Relaxed structures from a DFT study of CH4 adsorbed on InP(100)-(2×2), ending in P dimers with one H each

They can include metastable forms and reference structures, such as a clean host or a free molecule. Learned potentials proposed many of the starting structures, and made any amorphous part.

A slab (CH12In32P40), relaxed in r2SCAN+rVV10 with the first 36 atoms held:
85
Lattice="11.7716 0 0 0 11.7716 0 0 0 31" pbc="T T F"
H 9.888 3.954 5
H 4.827 4.875 5
H 4.002 9.84 5
H 10.713 10.761 5
P 0.841 0.858 5.992
P 7.988 2.084 5.992
P 6.727 6.744 5.992
P 2.102 7.97 5.992
P 9.548 3.659 6.342
P 5.167 5.169 6.342
P 3.662 9.545 6.342
P 11.052 11.055 6.342
In 8.865 0.208 7.516
In 11.735 2.735 7.516
In 6.096 2.969 7.502
In 8.619 5.86 7.502
In 2.979 6.093 7.516
In 5.849 8.621 7.516
In 0.21 8.854 7.502
In 2.733 11.746 7.502
P 4.414 1.472 8.81
P 10.3 7.357 8.81
P 1.472 4.414 8.851
P 7.357 10.3 8.851
P 7.357 4.414 9.139
P 1.472 10.3 9.139
P 10.3 1.472 9.177
P 4.414 7.357 9.177
In 0 0 10.48
In 5.886 0 10.48
In 2.943 2.943 10.48
In 8.829 2.943 10.48
In 0 5.886 10.48
In 5.886 5.886 10.48
In 2.943 8.829 10.48
In 8.829 8.829 10.48
P 4.469 4.343 11.945
P 10.245 4.486 11.945
P 10.355 10.229 11.946
P 4.359 10.372 11.946
P 1.543 1.416 11.958
P 7.286 1.526 11.957
P 7.429 7.302 11.957
P 1.4 7.413 11.958
In 0.007 2.963 13.244
In 2.935 5.865 13.245
In 5.893 8.849 13.244
In 8.821 11.751 13.245
In 2.972 0.008 13.595
In 5.86 2.939 13.592
In 8.853 5.889 13.593
In 11.743 8.821 13.595
P 10.297 1.475 14.611
P 4.416 7.354 14.611
P 1.47 4.415 14.659
P 7.356 10.3 14.658
P 7.357 4.414 15.134
P 1.471 10.301 15.133
P 4.416 1.475 15.186
P 10.296 7.355 15.185
In 11.701 0.253 16.333
In 8.896 2.691 16.344
In 5.816 6.136 16.343
In 3.011 8.575 16.333
In 2.688 3.011 16.378
In 0.25 5.818 16.377
In 8.568 8.891 16.376
In 6.142 11.708 16.377
P 11.047 3.653 17.529
P 3.661 5.177 17.529
P 5.155 9.55 17.521
P 9.556 11.049 17.519
P 8.004 0.845 17.89
P 0.832 2.087 17.886
P 2.104 6.743 17.886
P 6.707 7.982 17.89
H 6.642 3.835 18.622
H 8.044 4.936 18.644
H 10.701 3.963 18.866
H 4.002 4.864 18.866
H 4.805 9.862 18.856
H 9.905 10.736 18.855
C 7.327 4.393 19.262
H 7.856 3.693 19.905
H 6.768 5.109 19.861

A slab (CH12In32P40), relaxed in r2SCAN+rVV10 with the first 36 atoms held:
85
Lattice="11.7716 0 0 0 11.7716 0 0 0 31" pbc="T T F"
H 9.888 3.954 5
H 4.827 4.875 5
H 4.002 9.84 5
H 10.713 10.761 5
P 0.841 0.858 5.992
P 7.988 2.084 5.992
P 6.727 6.744 5.992
P 2.102 7.97 5.992
P 9.548 3.659 6.342
P 5.167 5.169 6.342
P 3.662 9.545 6.342
P 11.052 11.055 6.342
In 8.865 0.208 7.516
In 11.735 2.735 7.516
In 6.096 2.969 7.502
In 8.619 5.86 7.502
In 2.979 6.093 7.516
In 5.849 8.621 7.516
In 0.21 8.854 7.502
In 2.733 11.746 7.502
P 4.414 1.472 8.81
P 10.3 7.357 8.81
P 1.472 4.414 8.851
P 7.357 10.3 8.851
P 7.357 4.414 9.139
P 1.472 10.3 9.139
P 10.3 1.472 9.177
P 4.414 7.357 9.177
In 0 0 10.48
In 5.886 0 10.48
In 2.943 2.943 10.48
In 8.829 2.943 10.48
In 0 5.886 10.48
In 5.886 5.886 10.48
In 2.943 8.829 10.48
In 8.829 8.829 10.48
P 4.47 4.343 11.945
P 10.245 4.486 11.945
P 10.356 10.229 11.946
P 4.359 10.372 11.946
P 1.543 1.416 11.958
P 7.286 1.526 11.957
P 7.429 7.303 11.957
P 1.4 7.412 11.958
In 0.008 2.964 13.244
In 2.936 5.865 13.244
In 5.893 8.849 13.244
In 8.822 11.752 13.244
In 2.972 0.008 13.594
In 5.861 2.939 13.593
In 8.854 5.89 13.593
In 11.744 8.822 13.595
P 10.298 1.475 14.611
P 4.418 7.354 14.611
P 1.472 4.415 14.659
P 7.358 10.3 14.658
P 7.358 4.415 15.135
P 1.472 10.3 15.133
P 4.418 1.475 15.185
P 10.298 7.355 15.185
In 11.703 0.254 16.333
In 8.898 2.692 16.344
In 5.818 6.138 16.344
In 3.013 8.576 16.333
In 2.691 3.011 16.377
In 0.254 5.818 16.377
In 8.572 8.892 16.376
In 6.145 11.709 16.376
P 11.052 3.653 17.529
P 3.665 5.176 17.529
P 5.158 9.551 17.52
P 9.559 11.051 17.52
P 8.006 0.846 17.89
P 0.836 2.087 17.886
P 2.109 6.743 17.886
P 6.71 7.984 17.89
H 6.655 3.871 18.642
H 8.064 4.963 18.643
H 10.708 3.965 18.866
H 4.01 4.865 18.866
H 4.809 9.864 18.855
H 9.908 10.738 18.855
C 7.359 4.416 19.271
H 7.9 3.704 19.892
H 6.819 5.126 19.895

A slab (CH12In32P40), relaxed in r2SCAN+rVV10 with the first 36 atoms held:
85
Lattice="11.7716 0 0 0 11.7716 0 0 0 31" pbc="T T F"
H 9.888 3.954 5
H 4.827 4.875 5
H 4.002 9.84 5
H 10.713 10.761 5
P 0.841 0.858 5.992
P 7.988 2.084 5.992
P 6.727 6.744 5.992
P 2.102 7.97 5.992
P 9.548 3.659 6.342
P 5.167 5.169 6.342
P 3.662 9.545 6.342
P 11.052 11.055 6.342
In 8.865 0.208 7.516
In 11.735 2.735 7.516
In 6.096 2.969 7.502
In 8.619 5.86 7.502
In 2.979 6.093 7.516
In 5.849 8.621 7.516
In 0.21 8.854 7.502
In 2.733 11.746 7.502
P 4.414 1.472 8.81
P 10.3 7.357 8.81
P 1.472 4.414 8.851
P 7.357 10.3 8.851
P 7.357 4.414 9.139
P 1.472 10.3 9.139
P 10.3 1.472 9.177
P 4.414 7.357 9.177
In 0 0 10.48
In 5.886 0 10.48
In 2.943 2.943 10.48
In 8.829 2.943 10.48
In 0 5.886 10.48
In 5.886 5.886 10.48
In 2.943 8.829 10.48
In 8.829 8.829 10.48
P 4.47 4.343 11.946
P 10.245 4.486 11.946
P 10.355 10.229 11.945
P 4.36 10.372 11.946
P 1.543 1.417 11.957
P 7.286 1.527 11.958
P 7.429 7.302 11.958
P 1.4 7.412 11.957
In 0.007 2.964 13.244
In 2.936 5.866 13.244
In 5.894 8.849 13.244
In 8.821 11.751 13.244
In 2.968 0.004 13.593
In 5.857 2.936 13.594
In 8.857 5.893 13.594
In 11.747 8.825 13.593
P 10.303 1.469 14.611
P 4.412 7.361 14.611
P 1.472 4.415 14.658
P 7.357 10.3 14.659
P 7.357 4.415 15.133
P 1.472 10.301 15.135
P 4.412 1.469 15.186
P 10.303 7.36 15.185
In 11.704 0.252 16.344
In 8.898 2.69 16.333
In 5.817 6.139 16.333
In 3.012 8.578 16.344
In 2.685 3.006 16.376
In 0.258 5.824 16.375
In 8.576 8.897 16.377
In 6.139 11.704 16.378
P 11.042 3.665 17.519
P 3.672 5.165 17.52
P 5.165 9.538 17.529
P 9.551 11.062 17.529
P 7.995 0.856 17.886
P 0.823 2.099 17.89
P 2.119 6.732 17.89
P 6.722 7.972 17.886
H 0.797 9.786 18.647
H 2.207 10.878 18.632
H 10.693 3.979 18.855
H 4.021 4.852 18.856
H 4.822 9.849 18.866
H 9.895 10.75 18.866
C 1.512 10.329 19.268
H 2.06 9.614 19.879
H 0.981 11.037 19.902

A slab (CH12In32P40), relaxed in r2SCAN+rVV10 with the first 36 atoms held:
85
Lattice="11.7716 0 0 0 11.7716 0 0 0 31" pbc="T T F"
H 9.888 3.954 5
H 4.827 4.875 5
H 4.002 9.84 5
H 10.713 10.761 5
P 0.841 0.858 5.992
P 7.988 2.084 5.992
P 6.727 6.744 5.992
P 2.102 7.97 5.992
P 9.548 3.659 6.342
P 5.167 5.169 6.342
P 3.662 9.545 6.342
P 11.052 11.055 6.342
In 8.865 0.208 7.516
In 11.735 2.735 7.516
In 6.096 2.969 7.502
In 8.619 5.86 7.502
In 2.979 6.093 7.516
In 5.849 8.621 7.516
In 0.21 8.854 7.502
In 2.733 11.746 7.502
P 4.414 1.472 8.81
P 10.3 7.357 8.81
P 1.472 4.414 8.851
P 7.357 10.3 8.851
P 7.357 4.414 9.139
P 1.472 10.3 9.139
P 10.3 1.472 9.177
P 4.414 7.357 9.177
In 0 0 10.48
In 5.886 0 10.48
In 2.943 2.943 10.48
In 8.829 2.943 10.48
In 0 5.886 10.48
In 5.886 5.886 10.48
In 2.943 8.829 10.48
In 8.829 8.829 10.48
P 4.47 4.342 11.946
P 10.245 4.485 11.945
P 10.355 10.229 11.946
P 4.359 10.373 11.946
P 1.544 1.416 11.958
P 7.285 1.527 11.957
P 7.429 7.302 11.957
P 1.4 7.412 11.957
In 0.008 2.963 13.244
In 2.936 5.864 13.244
In 5.893 8.849 13.243
In 8.821 11.752 13.245
In 2.973 0.009 13.595
In 5.86 2.938 13.596
In 8.852 5.888 13.592
In 11.744 8.822 13.593
P 10.298 1.474 14.611
P 4.416 7.356 14.61
P 1.473 4.413 14.658
P 7.356 10.301 14.657
P 7.357 4.413 15.139
P 1.473 10.302 15.132
P 4.417 1.474 15.191
P 10.298 7.354 15.18
In 11.705 0.254 16.332
In 8.897 2.687 16.345
In 5.813 6.137 16.342
In 3.011 8.577 16.332
In 2.69 3.013 16.382
In 0.252 5.819 16.372
In 8.573 8.889 16.37
In 6.145 11.706 16.381
P 11.049 3.657 17.527
P 3.658 5.183 17.531
P 5.159 9.545 17.523
P 9.563 11.043 17.515
P 8.013 0.837 17.892
P 0.831 2.088 17.888
P 2.1 6.747 17.883
P 6.715 7.98 17.886
H 6.46 3.669 18.44
H 9.913 10.726 18.85
H 10.71 3.976 18.865
H 4.002 4.876 18.868
H 4.811 9.856 18.859
H 7.927 3.796 19.435
C 6.876 4.07 19.366
H 6.772 5.154 19.38
H 6.34 3.639 20.21
